Calculated properties

We ran r2SCAN+rVV10 and r2SCAN on CdCa2As2 (Cmc2_1) and found that its largest squared electromechanical coupling factor for thickness-shear vibration is 12.5 %, its maximum effective transverse piezoelectric coefficient e31,f is 1.10 C/m2 and its max. energy harvesting FoM is 7.0 GPa.
When Al2MgSe4 (I-4) is calculated with r2SCAN+rVV10 and r2SCAN, the largest squared electromechanical coupling factor for thickness-shear vibration is 2.0 %, the maximum effective transverse piezoelectric coefficient e31,f is 0.23 C/m2 and the max. energy harvesting FoM is 0.76 GPa.
When CaSrNF (R3m) is calculated with r2SCAN, the largest squared electromechanical coupling factor for thickness-shear vibration is 6.8 %, the maximum effective transverse piezoelectric coefficient e31,f is 0.65 C/m2 and the max. energy harvesting FoM is 2.3 GPa.
We ran r2SCAN on orthorhombic GaScSr2O5 and found that its largest squared electromechanical coupling factor for thickness-shear vibration is 3.2 %, its maximum effective transverse piezoelectric coefficient e31,f is 1.00 C/m2 and its max. energy harvesting FoM is 5.4 GPa.